Calculated properties

## C<sub>14</sub>H<sub>12</sub>N<sub>2</sub>O<sub>4</sub> in P-1, #2
r2SCAN+rVV10 results
electron effective mass at 9° from [11−1]: 1.9 m₀
electron effective mass at 19° from [1−10]: 3.8 m₀
electron m* at 17° relative to the a axis: 5.6 m₀

## F<sub>8</sub>K<sub>2</sub>NaSn in P2/m, #10
hybrid DFT (HSE06) results
computed smallest direct gap: 4.41 eV
computed band gap including spin-orbit coupling: 4.39 eV

## NpSn<sub>3</sub> in Pm-3m, #221
DFT (r2SCAN) results
number of 5p electrons per tin atom in filled states: 2.4
DOS-weighted average of E − E<sub>F</sub> over occupied Sn 5p states: -3.15 eV

## HfIrMgRu in F-43m, #216
DFT (r2SCAN) results
G-modulus: 88.1 GPa
Young's modulus: 228 GPa
negative ratio of transverse to axial strain: 0.30
D<sub>calc</sub>: 13 g/cm3
bulk modulus of elasticity: 187 GPa
universal anisotropy index A^U: 0.00

## BaIr<sub>2</sub>Zn in R-3m, #166
DFT (r2SCAN) results
Drude plasma frequency: 2.40 eV
Fermi velocity v<sub>F</sub> (rms): 2.72 ×10⁵ m/s
resistivity–mean free path product (ρλ): 30.7 ×10⁻¹⁶ Ω m²
plasma frequency along the direction where it is lowest: 1.17 eV
largest intraband plasma frequency: 2.82 eV
ρλ product along the best axis: 21.5 ×10⁻¹⁶ Ω m²

## Pt8Zn2Ge in C2/m
DFT (r2SCAN) results
ε<sub>2</sub>^inter(0.5 eV): 96
ε<sub>2</sub>^inter(0.75 eV): 60
ε<sub>2</sub>^inter(1 eV): 50
ε<sub>2</sub>^inter(1.25 eV): 37
ε<sub>2</sub>^inter(1.5 eV): 32
ε<sub>2</sub>^inter(2 eV): 24

## CrBrCl in Cm
r2SCAN+U+rVV10 shifted to the HSE06 gap results
long-wavelength refractive index: 1.88
high-frequency dielectric constant ε<sub>∞</sub>: 3.54
real refractive index (589 nm): 1.92
long-wavelength Δn: 0.154
birefringence at 589 nm: 0.170
Abbe's number: 30

## C<sub>9</sub>H<sub>12</sub>N<sub>2</sub>O<sub>3</sub> in P-1, #2
r2SCAN+rVV10 results
stiffness coefficient c<sub>45</sub>: 1.5 GPa
stiffness coefficient c<sub>46</sub>: -3.3 GPa
stiffness coefficient c<sub>56</sub>: -1.9 GPa

## I<sub>6</sub>SbY in C2, #5
r2SCAN shifted to the HSE06 gap + spin-orbit coupling results
direct absorption onset at α = 1 μm⁻¹: 2.82 eV
computed absorption threshold measured from the band-gap energy: 0.05 eV
direct absorption onset at α = 10 μm⁻¹: 2.93 eV
direct absorption coefficient at 589 nm: 0.00 per μm
maximum theoretical PV efficiency for a 0.5-micrometer-thick absorber (direct absorption only): 6.6 %

## CrMo<sub>6</sub>W<sub>2</sub> in P-3m1, #164
DFT (r2SCAN) results
EFG tensor eigenvalue V<sub>zz</sub> for W: 2.18 ×10²¹ V/m²
EFG asymmetry parameter η at the W site: 0.00
EFG tensor eigenvalue V<sub>zz</sub> for Cr: -0.02 ×10²¹ V/m²

## Ag6InSn in P-6m2
DFT (r2SCAN) results
G-modulus: 27.6 GPa
Young's modulus: 75.1 GPa
negative ratio of transverse to axial strain: 0.36
D<sub>calc</sub>: 9.83 g/cm3
bulk modulus of elasticity: 89.7 GPa
universal anisotropy index A^U: 0.11

## PbBiIO6 in P312
DFT (r2SCAN) results
splitting of the top two valence bands: 0.89 eV

## alpha-SeTi<sub>2</sub>
DFT (r2SCAN) results
orbital-resolved DOS at E<sub>F</sub> for Ti 3d (eV⁻¹ per Ti atom): 0.86
orbital-resolved DOS at E<sub>F</sub> for Se 4p (eV⁻¹ per Se atom): 0.051

## CePrBr5 in P21/m
r2SCAN+rVV10 shifted to the HSE06 gap results
long-wavelength refractive index: 2.31
high-frequency dielectric constant ε<sub>∞</sub>: 5.35
real refractive index (589 nm): 2.05
long-wavelength Δn: 0.350
birefringence at 589 nm: 0.260
direct absorption onset at α = 1 μm⁻¹: 1.32 eV

## Al<sub>2</sub>BrClSe<sub>2</sub> in Cm, #8
r2SCAN+rVV10 results
E_above_hull: 9 meV atom⁻¹
cohesive energy per atom: 3.86 eV/atom
D<sub>calc</sub>: 3.34 g/cm3

## C<sub>10</sub>H<sub>10</sub>N<sub>5</sub>O<sub>6</sub>V in P-1, #2
hybrid DFT (HSE06) results
computed smallest direct gap: 4.05 eV
computed band gap including spin-orbit coupling: 3.99 eV